Calculated properties

the 180° polarization domain wall on (10-10) in wurtzite-structure MgSe ((10-10) inversion domain boundary, IDB* structure, εxx = εyy = -3% with z ∥ c) was studied in r²SCAN (remark: not checked against measurements), where its domain-wall energy equals 95.8 mJ/m², its activation energy per unit area for moving the entire domain wall one step equals 240.9 mJ/m² and its change in polarization across the domain wall equals 111.4 μC/cm2.
the 180° polarization domain wall on (11-20) in wurtzite-structure AgI ((11-20) armchair IDB, εxx = εyy = +3% with z ∥ c) was studied in r²SCAN (remark: not checked against measurements), where its domain-wall energy equals 29.8 mJ/m², its activation energy per unit area for moving the entire domain wall one step equals 18.8 mJ/m² and its change in polarization across the domain wall equals 37.0 μC/cm2.
Within r2SCAN on r2SCAN+rVV10 geometries, the 180° polarization domain wall on (10-10) in wurtzite-structure Al0.500Sc0.250Ga0.250N (IDB*-type inversion domain wall (zigzag), one random occupation of a 216-site cell) (remark: not checked against measurements) is found to have a domain-wall energy of 204 mJ/m² and a mean barrier for uniform one-step translation of the domain wall without kinks or nuclei of 388 mJ/m².
the 180° domain wall on (10-10) in wurtzite Al0.870La0.130N (the zigzag inversion boundary IDB*, one random arrangement of 216 sites) was studied in r2SCAN+rVV10 (remark: not checked against measurements; the walls aren't all flat), where its domain-wall energy equals 198 mJ/m² and its mean barrier for uniform one-step translation of the domain wall without kinks or nuclei equals 564 mJ/m².
Within r2SCAN+rVV10, the 180° domain wall on (10-10) in wurtzite Al0.926Zn0.037Hf0.037N (the zigzag inversion boundary IDB*, one random arrangement of 216 sites) (remark: not checked against measurements) is found to have a domain-wall energy of 234 mJ/m² and a mean barrier for uniform one-step translation of the domain wall without kinks or nuclei of 487 mJ/m².
the 180° domain wall on (110) in polar orthorhombic (Pca21) ZrO2 (with the tetragonal pattern kept and the polar layers shifted by half a cell) was studied in LDA on r2SCAN+rVV10 geometries (remark: not checked against measurements), where its domain-wall energy equals 345.7 mJ/m² and its domain-wall migration barrier for a one-step shift of the whole wall, with O staying in its cation tetrahedron equals 12.1 mJ/m².
the 180° polarization domain wall on (11-20) in wurtzite-structure Al0.583Y0.417N (armchair polarity-inversion boundary, single sample of random alloy occupancy over 240 sites) was studied in HSE06 on r2SCAN+rVV10 geometries (remark: not checked against measurements), where its domain-wall energy equals 149 mJ/m² and its mean barrier for uniform one-step translation of the domain wall without kinks or nuclei equals 166 mJ/m².
the 180° domain wall on (110) in polar orthorhombic (Pca21) Hf0.5Zr0.5O2 (with the tetragonal pattern kept and the polar layers in register, cations ordered in planes that alternate along a) was studied in PBEsol (remark: not checked against measurements), where its domain-wall energy equals 318.2 mJ/m², its domain-wall migration barrier for a one-step shift of the whole wall, with O staying in its cation tetrahedron equals 64.1 mJ/m² and its change in polarization across the wall, with oxygen staying in its cation tetrahedron equals 109.0 μC/cm2.
Within PBEsol, the 180° domain wall on (010) in polar orthorhombic (Pca21) HfO2 (tetragonal mode not reversed, polar layers unshifted, strain ⊥ P: 0% along a, -3% along b) (remark: not checked against measurements) is found to have a domain-wall energy of 482.8 mJ/m², a domain-wall migration barrier for a one-step shift of the whole wall, with O staying in its cation tetrahedron of 89.2 mJ/m² and a change in polarization across the wall, with oxygen staying in its cation tetrahedron of 119.1 μC/cm2.
Within r2SCAN+rVV10, the 180° polarization domain wall on (10-10) in wurtzite-structure ZnO ((10-10) inversion domain boundary, IDB* structure, εxx = εyy = +1% with z ∥ c) (remark: not checked against measurements) is found to have a domain-wall energy of 171.2 mJ/m², an activation energy per unit area for moving the entire domain wall one step of 203.5 mJ/m², an activationless field for motion of the whole domain wall at 0 K of 15 MV/cm and a change in polarization across the domain wall of 161.4 μC/cm2.
Within PBEsol on r2SCAN+rVV10 geometries, the 180° domain wall on (21-30) in wurtzite Al0.417Ga0.583N (an IDB* with a kink every 2½ cells, whose step moves those kinks, one random arrangement of 216 sites) (remark: not checked against measurements) is found to have a domain-wall energy of 345 mJ/m².
Within PBEsol on r2SCAN+rVV10 geometries, the 180° polarization domain wall on (10-10) in wurtzite-structure Al0.667Yb0.333N (IDB*-type inversion domain wall (zigzag), one random occupation of a 216-site cell) (remark: not checked against measurements) is found to have a domain-wall energy of 145 mJ/m² and a mean barrier for uniform one-step translation of the domain wall without kinks or nuclei of 335 mJ/m².